According to DFT (r2SCAN), the KBi2CuS4 (110) surface (space group Cmc2_1, No. 36) (top layer S, then K, from the bulk band edges) has an IP of 4.58 eV.
At the DFT (r2SCAN) level, the zircon GdVO4 (100) surface (top layer O, then GdVO2, from the bulk band edges) shows an IP of 7.91 eV.
At the hybrid DFT (HSE06) level, the (110) surface of Ag7PS6 (space group P213) (ending in AgS2 over 2 Ag, from the bulk band edges) shows an IP of 6.05 eV.
According to hybrid DFT (HSE06), the (0001) surface of SrBi2O6 (space group P-31m) (ending in half a plane of Sr over 3 O, from the bulk band edges) has an IP of 6.58 eV.
At the hybrid DFT (HSE06) level, the (011) surface of orthorhombic Y2W3O12 (space group Pbcn) (ending in 2 O (out of 3 O) over W (out of WO), O (out of WO), O, O, O, O, O (out of 3 O), O, Y2W2, 6 O, Y2W2, O, 3 O, O, O, O, O, WO, WO, O, O, O, O, 3 O and O, from the bulk band edges) shows an IP of 9.37 eV.
According to r2SCAN+U, the K3Co2F7 (010) surface (space group C2, No. 5) (top layer K3Co2F7, then K3Co2F7, from the bulk band edges) has an IP of 5.18 eV.
At the hybrid DFT (HSE06) level, the W2SeS3 (0001) surface (space group P-6m2, No. 187) (top layer S, then W, S, S, W, S and Se, from the bulk band edges) shows an IP of 5.42 eV.
According to DFT (r2SCAN), the Ga2GeO4 (100) surface (space group Ama2, No. 40) (top layer a half-occupied layer of GeO, then O, from the bulk band edges) has an IP of 7.09 eV.